Simulation summary

PBEsol gives S substituting for Sb (site 2 of 3) in Ga5Al2P4Sb3 [Cm] (1 in 9) (remark: doubtful) a ΔE_sub of -0.7 eV.
r2SCAN predicts that neutral Ti_Ge (next to 5 Ge, 2 Mo and 3 Ti) in Mo2TiGe6 [C222] (36-site supercell) has a D(E) averaged from about 0.4 eV below to about 0.4 eV above E_F of 0.374 states/eV per atom.
CHGNet 0.3.0 (machine-learned potential) gives tetragonal CsO2 (0 0 1) (17.9-Å-thick slab) a specific surface energy of 0.1 J/m^2.
PBEsol predicts that GdSeO3Cl (0 1 0) [Pnma] (7.0-Å-thick slab) has an electron affinity (EA) of 4.3 eV.
RS-DDH gives neutral V_Mg (site 1 of 3) in Zn3Cd2Mg3O8 [Cm] (32-site supercell) a calculated width of the largest electronic gap close to E_F of 1.140 eV, a calculated energy gap between occupied and unoccupied states of 0.626 eV, a net spin magnetization integrated over the cell of 2 μ_B and a maximum site-projected spin moment of 0.486 μ_B.
r2SCAN+D3(BJ)-ATM predicts that Sc2Sr2BaO6 (1 0 1) [I4/mmm] (4.0-Å-thick slab) has a valence band maximum below the vacuum level of 4.7 eV.
MEAM (force field) predicts that L10 NiCo [P4/mmm] has an atomic volume of 11 Å³ per atom.
PBEsol gives Ni_Pd (site 3 of 3) in Pd5Pt3 [R-3m] (1/20 substitution) a D(E) averaged from about 0.4 eV below to about 0.4 eV above E_F of 1.606 states/eV per atom, a spin polarisation in the vicinity of the Fermi level of -7.56 %, a net spin magnetization integrated over the cell of 4.305 μ_B and a maximum site-projected spin moment of 0.933 μ_B.